Within transition-state theory on HSE06-D3(BJ)//r2SCAN+rVV10 with a ωB97M-V cluster correction, the etch step (*O)3SiCl + Cl2(g) → (*O)2SiCl2 + *OCl (Cl2 breaking the Si-O back bond) on α-cristobalite SiO$_{2}$(101) with a surface chlorine density of 4.9 nm⁻² (1.63 nm² cell) (remark: r2SCAN+rVV10 missed its lab check on barriers; a lower path may exist) is found to have a log10 of the rate of passage through the TS in s⁻¹ per free site from the gas-phase reactant at 1 Torr and 25 °C of -55.2, a log10 of the rate of passage through the TS in s⁻¹ per free site from the gas-phase reactant at 1 Torr and 250 °C of -30.8, a log10 of the rate of passage through the TS in s⁻¹ per free site from the gas-phase reactant at 1 Torr and 600 °C of -17.6, a log10 of the forward rate constant (s⁻¹) at 25 °C, starting from the adsorbed reactant of -49.8, a log10 of the forward rate constant (s⁻¹) at 250 °C, starting from the adsorbed reactant of -23.6 and a log10 of the forward rate constant (s⁻¹) at 600 °C, starting from the adsorbed reactant of -9.7.
Within transition-state theory on HSE06-D3(BJ)//r2SCAN+rVV10, the etch step H2O2(g) → H2O (near the surface, with no covalent bond to it) + O (on the site's neighbour Si and a further Si), with the surface's Si-Si and P-Si parted (the first reaction of H2O2 near the Si-Si back bond of (*Si)2(*SiH)SiH; doped with P; P in place of a subsurface Si, two bonds from the site) on Si(100)-(2×1), with one H on each dimer atom (1.18 nm² cell) (remark: r2SCAN+rVV10 missed its lab check on barriers; a state is metallic, and so sensitive to the k-mesh; another bond may react more easily; for very heavy doping, and the dopant's effect is uncertain by about 0.1 eV; its electronic state is in doubt) is found to have a log10 of the rate of passage through the TS in s⁻¹ per free site from the gas-phase reactant at 1 Torr and 25 °C of -0.7, a log10 of the rate of passage through the TS in s⁻¹ per free site from the gas-phase reactant at 1 Torr and 250 °C of 1.2, a log10 of the rate of passage through the TS in s⁻¹ per free site from the gas-phase reactant at 1 Torr and 600 °C of 2.4, a log10 of the forward rate constant (s⁻¹) at 25 °C, starting from the adsorbed reactant of 5.6, a log10 of the forward rate constant (s⁻¹) at 250 °C, starting from the adsorbed reactant of 9.1 and a log10 of the forward rate constant (s⁻¹) at 600 °C, starting from the adsorbed reactant of 11.0.